Calculated properties

hybrid DFT (HSE06) predicts that defect chalcopyrite HgIn2Te4 has a complexity factor of the electrons in HSE06 of 0.9, an electron mass in HSE06, in the lightest direction of 0.10 mₑ, an electron mass in HSE06, in the heaviest direction of 0.15 mₑ, a least vertical distance from the electrons' band to the next, near its edge, in HSE06 of 0.75 eV, an assured complexity factor of the electrons in HSE06 of 0.9 and an assured density-of-states mass of the electrons in HSE06 of 0.11 mₑ.
hybrid DFT (HSE06) predicts that TlSe-type thallium indium sulfide has a complexity factor of the electrons in HSE06 of 1.1, an electron mass in HSE06, in the lightest direction of 0.24 mₑ, an electron mass in HSE06, in the heaviest direction of 0.59 mₑ, a least vertical distance from the electrons' band to the next, near its edge, in HSE06 of 1.82 eV, an assured complexity factor of the electrons in HSE06 of 1.1 and an assured density-of-states mass of the electrons in HSE06 of 0.42 mₑ.
hybrid DFT (HSE06) gives diphosphorus pentaselenide (P21/c, #14) a complexity factor of the electrons in HSE06 of 2.2, an electron mass in HSE06, in the lightest direction of 0.95 mₑ, an electron mass in HSE06, in the heaviest direction of 3.73 mₑ, a least vertical distance from the electrons' band to the next, near its edge, in HSE06 of 0.00 eV, an assured complexity factor of the electrons in HSE06 of 2.2 and an assured density-of-states mass of the electrons in HSE06 of 3.01 mₑ.
hybrid DFT (HSE06) gives TlSrCl3 (Cmcm, #63) a complexity factor of the electrons in HSE06 of 0.9, an electron mass in HSE06, in the lightest direction of 0.611 mₑ, an electron mass in HSE06, in the heaviest direction of 0.70 mₑ, a least vertical distance from the electrons' band to the next, near its edge, in HSE06 of 0.58 eV, an assured complexity factor of the electrons in HSE06 of 0.9 and an assured density-of-states mass of the electrons in HSE06 of 0.62 mₑ.